* elementary step HCOOH* → HCO* + OH* over Ru(0001) in the presence of 2.9 preadsorbed CH$_{2}$CHCH$_{2}$ species per nm², A = 1.02 nm²: harmonic transition-state theory on optB88-vdW//rev-vdW-DF2 (remark: the same calculation in rev-vdW-DF2 missed its lab check on clean surfaces' barriers) log10 of the forward rate constant in s⁻¹ (200 °C) 11.1, log10 of the forward rate constant in s⁻¹ (300 °C) 11.3, log10 of the forward rate constant in s⁻¹ (400 °C) 11.5
* Ni2Si (Pnma), free-standing 0.74 nm thick (100) film, 18 atomic layers, both faces Ni-terminated and cut 0.63 Å above the next Ni layer, 300 K, current along [010]: DFT-r2SCAN (remark: not checked against measurements) ballistic conductance per width (Fermi level shifted by -0.2 eV) 8.19 G₀/nm, ballistic conductance per width (Fermi level shifted by -0.1 eV) 7.05 G₀/nm, ballistic conductance per width (Fermi level shifted by +0.1 eV) 6.07 G₀/nm, ballistic conductance per width (Fermi level shifted by +0.2 eV) 5.10 G₀/nm